First-principles data

CCSD(T)//ωB97X-D3(BJ) gives the gas-phase dissociative ionization e⁻ + GaMeF → GaMe + F⁺ + 2 e⁻ (remark: not checked against measurements) a 0 K thermochemical threshold energy of 21.33 eV.

r²SCAN predicts that an O atom (bonded to 2 In and 2 Zn at 1.95 to 2.37 Å) in amorphous In-Ga-Zn-O (In:Ga:Zn = 1:1:2) (quenched, defect-free, sample ID 4) (remark: such values missed their lab check; a learned potential made the glass; the sign means little, as η is near 1) has a ¹⁷O quadrupole coupling constant (C_Q) of -1.94 MHz and an asymmetry parameter of the nuclear quadrupole interaction of 0.96.

LDA gives polar Pca2₁ ZrO2 containing Co on 6.25% of cation sites together with compensating O-site vacancies on 3.12% of O sites (no applied stress, one quasirandom Zr30Co2O62 supercell, single-domain homogeneous reversal, Pbcm-mediated, O crossing from one side of the cation planes to the other) (remark: not checked against measurements) a polarization switching barrier of 114.3 meV per formula unit, a ΔE between final and initial polarization states, E_final − E_initial, with dopants kept on their original sites of 0.2 meV per formula unit and a ferroelectric polarization Ps along c, half of the total reversal 2P_s of 65.3 μC/cm².

RPBE on rescaled r2SCAN geometries predicts that an extra C atom in amorphous Ta36Si14N50 (in one cell, at the highest saddle of the easiest endless path, with nearby atoms N 1.42, Si 1.83, Ta 2.10, Ta 2.11, Ta 2.26 Å away, without zero-point energy) (remark: not checked against measurements; the glass itself settled at a site, which makes this unsure; for H in metallic glasses such barriers are mostly above the measured ones; a learned potential made the glass) has a diffusion barrier of 2.64 eV.

r²SCAN gives the Σ3 (112)[1-10] symmetric tilt CSL boundary in CsCl-type RuAl with Al substituted by P (Γ = 1/0.87 atoms/nm²) (remark: not checked against measurements; the host has moments that may be an artifact) a free-surface minus interface segregation energy per solute atom (Rice-Wang, negative = embrittling), with the most stable site on either fracture surface of -0.95 eV, a ΔW_sep per unit area with the solute on its preferred fracture surface, at the most stable site of -0.17 J m⁻² and an E_seg^FS (substitutional in bulk RuAl → lowest-energy site on either fracture surface, negative = bound) of -0.89 eV.

HSE06 on r2SCAN geometries predicts that an H atom (of a hydroxyl; nearest O at 0.988 and 1.71 Å; its O has In at 2.17 Å (which has 6 O), In at 2.24 Å (6 O), In at 2.28 Å (6 O)) at interstitial H (charge +1; as a hydroxyl; nearest metals In at 2.3 Å, Ga at 2.6 Å, In at 2.6 Å, In at 2.7 Å and Ga at 2.9 Å) in amorphous In-Ga-Zn-O (In:Ga:Zn = 2:2:1) (remark: such values missed their lab check, which had only other elements; a learned potential made the glass) has a nuclear quadrupole coupling constant C_Q of ²H of 0.225 MHz and an asymmetry parameter of the nuclear quadrupole interaction of 0.04.

r2SCAN+rVV10 predicts that Gd-doped wurtzite GaN with Gd on 8.33% of cation sites ((0001) growth plane, +1% biaxial strain, disorder represented by a single quasi-random Ga44Gd4N48 supercell) (remark: not checked against measurements) has an electromechanical coupling coefficient k_t² of 4.1 %.

PBEsol (partly with r2SCAN force constants) + T-matrix and Boltzmann transport predicts that a vacancy on the Al sublattice of zinc-blende aluminium antimonide (charge state -3, free-carrier scattering neglected, defect concentration 1 × 10²⁰ cm⁻³) (remark: the same calculation in r2SCAN missed its lab check on dopants that give free carriers; the defect's scattering is probably a little low; the change in the bonds probably reaches beyond the atoms calculated; from a small supercell, whose images affect the defect strongly; a lower structure may have been missed; this charge state may not be the stable one) has a 300 K lattice thermal conductivity with phonon MFPs boundary-limited to 20 nm of 3.07 W m⁻¹ K⁻¹, a 300 K lattice thermal conductivity with phonon MFPs boundary-limited to 100 nm of 5.25 W m⁻¹ K⁻¹ and a 300 K lattice thermal conductivity with phonon MFPs boundary-limited to 1000 nm of 8.81 W m⁻¹ K⁻¹.

rev-vdW-DF2//r2SCAN+rVV10 predicts that GaMe3 adsorbed on hydroxylated bixbyite In2O3(111), with 3.4 bridging OH per nm² (not dissociated, surface concentration 0.56E14 cm-2) (remark: not checked against measurements; at best metastable, as a reacted form is lower in r2SCAN+rVV10) has an adsorption energy, defined as E(adsorbate/surface) − E(surface) − E(free adsorbate) of -1.14 eV.

r2SCAN+rVV10 gives the reaction Si-H* + BuSH → Si-SBu* + H2 (BuSH = butanethiol) on β-Si3N4(0001) with 6.0 Si-H and 6.0 NH per nm² (1.50 nm² cell) a newly formed S-Si bond length in the product of 2.16 Å.

detailed balance with unit sticking on optB88-vdW//rev-vdW-DF2 predicts that (CH3)3CNH2 adsorbed on Si-terminated tetragonal MoSi2(112) (remark: the same calculation in rev-vdW-DF2 missed its lab check on binding energies) has a log10 of the desorption rate constant in s⁻¹ at 200 °C of 3.3, a log10 of the desorption rate constant in s⁻¹ at 300 °C of 5.6 and a log10 of the desorption rate constant in s⁻¹ at 400 °C of 7.3.

DD-r2SCAN predicts that a Fe-for-Al substitution in alpha-aluminium oxide (lowest-energy configuration for each charge state) (remark: the supercell may bias an open shell's anisotropy; not checked against measurements) has a sensitivity of the defect formation energy to biaxial tensile strain in the (001) plane, charge state -1, electron chemical potential at the VBM of -288 meV/%, a strain derivative of the defect formation energy for uniaxial stress along [100] (tensile strain positive), charge state -1, EF at the VBM, minimum over defect orientations of -106 meV/% and a maximum strain derivative of the defect formation energy over orientations, uniaxial tension along [100], charge state -1, Fermi level at the VBM of -94 meV/%.

B3LYP-D4/C-PCM predicts that the intermediate in the aqueous oxidation of the Si-Si bond of SiH(SiH3)2-SiH3 (a cluster model of silicon) by H2O2 (3 further explicit waters, etchant at 1 mol/L, multistep oxidation; at this point: with the bond whole) has a Si–Si(leaving group) distance of 2.363 Å.

RPBE predicts that C at the symmetric tilt GB in hcp Ru with boundary plane (11-22) and tilt axis [1-100] (with 1.06 solute atoms per square nanometre) (remark: the same calculation in r2SCAN missed its lab check) has a segregation energy at the most stable site, relative to the most stable site in bulk Ru (negative = bound) of -0.79 eV.

LAK on r2SCAN geometries predicts that an In atom (with a share of the trapped electrons; neighbours O at 2.14, 2.17 and 2.18 Å; nearest metal In at 3.07 Å; 1.49 Å from the defect) at an O vacancy (charge 0; the missing O was bonded to 4 In; nearest metals In at 1.5 Å, In at 2.1 Å, In at 2.2 Å, In at 2.6 Å and Zn at 3.7 Å) in amorphous In-Ga-Zn-O (In:Ga:Zn = 5:1:6) (remark: such values missed their lab check, which had only other elements; a learned potential made the glass; the sign means little, as η is near 1) has a ¹¹⁵In quadrupolar coupling constant C_Q of -346 MHz and an asymmetry parameter of the nuclear quadrupole interaction of 0.85.

r2SCAN-D4//ωB97X-D3(BJ) predicts that the gas-phase dissociative ionization e⁻ + SnEt2Cl → SnEtCl⁺ + C2H5 + 2 e⁻ (remark: not checked against measurements) has a 0 K thermochemical threshold energy of 9.08 eV.

B3LYP-D4/C-PCM predicts that the second transition state in the aqueous cleavage of the Si-N bond of Si(OH)2F-NHSiH3 (a cluster model of silicon nitride) by acid hydrolysis with H3O⁺ (3 further explicit waters, etchant at 1 mol/L, associative path; at this point: H transfer) has a silicon–nitrogen separation along the bond to the leaving group of 1.963 Å and an unsigned wavenumber of the imaginary mode of 315 cm^-1.

GGA-PBEsol gives Ni2BaSi2 [Cmcm, #63] (r2SCAN-relaxed structure, b < a < c) a Sharvin conductance per unit area through the (111) plane of 0.319 ×10¹⁵ S/m².

RPBE + transition-state theory with r2SCAN vibrations predicts that iridium monosilicide [Pnma, #62] (stoichiometric compound) (remark: the same calculation in r2SCAN missed its lab check on diffusion in compounds; the perfect crystal would probably distort at 0 K; a lower path may exist; the crystal distorts easily, so it may depend on the cell; may not be converged with the cell's size) has an Ea of the net-transport (non-tracer) diffusivity of Ir along a at 300 °C of 3.80 eV, a log10 of the mass-transport (non-tracer) diffusion coefficient of Ir along the a axis in cm²/s at 100 °C of -53.9, a log10 of the mass-transport (non-tracer) diffusion coefficient of Ir along the a axis in cm²/s at 300 °C of -36.0 and a log10 of the mass-transport (non-tracer) diffusion coefficient of Ir along the a axis in cm²/s at 400 °C of -31.1.

a collision-limit estimate on ωB97M(2)//PBE0-D3(BJ) gives the gas-phase reaction BiH2Cl → BiH2 + Cl (remark: not checked against measurements) an upper-limit estimate of log10(k∞ / s⁻¹) at T = 200 °C of -16.4, an upper-limit estimate of log10(k∞ / s⁻¹) at T = 300 °C of -10.8 and an upper-limit estimate of log10(k∞ / s⁻¹) at T = 400 °C of -6.8.

HSE06 on r2SCAN+rVV10 geometries gives monoclinic (P21/c) HfO2 with Zr on 25% of the cation sites (stress-free, one quasi-random Hf24Zr8O64 cell) (remark: not checked against measurements) a highest occupied state relative to that of the ferroelectric Pca2_1 phase (anion alignment) of 0.03 eV and a conduction-band-minimum shift from the polar Pca21 phase's value, anion-aligned of -0.28 eV.

r2SCAN+rVV10 predicts that the reaction SiCl3CH3(g) → SiCl2CH3* + Cl* (dissociative adsorption; SiCl2CH3 goes to the C atom and Cl to the Si atom) at an atom of a step's edge and a top atom bonded to it (bare C and bare Si) on stepped 4H-SiC(0001) surface with bilayer steps, H-terminated except at the reaction site (2.62 nm² slab cell) (remark: this method missed its lab check on barriers) has a transition-state energy relative to the adsorbed state of 0.38 eV, an ETS relative to separated reactants of -0.34 eV, an activation energy for the back reaction of 1.62 eV and an Ea,overall (largest energy increase from any state to a later one) of 0.38 eV.

rev-vdW-DF2//r2SCAN+rVV10 predicts that the reaction Ni(hfac)* + Hhfac(g) → Ni(hfac)2* + H* (on O) at a top Ni atom (originally bonded to 5 O) on bare (100) facet of NiO (lateral cell area of 1.38 nm²) (remark: not checked against measurements; crowded by its periodic images) has a ΔE_rxn for the ligand-uptake step of -1.43 eV.

transition-state theory on HSE06-D3(BJ)//r2SCAN+rVV10 gives the reaction Hf(NMe2)4 → Hf(NMe2)3* + NMe2* (Hf(NMe2)4 = tetrakis(dimethylamido)hafnium) on adsorbate-free amorphous HfO2 (in-plane cell area 1.19 nm², pressure of the gas 10 Pa) (remark: r2SCAN+rVV10 missed its lab check on sticking probabilities; one patch of a glass that a learned potential made; other bonds change too) a log10 of the back-reaction rate constant in s⁻¹ at 250 °C of 2.1 and a base-10 logarithm of the reactive sticking coefficient, 250 °C of 0.0.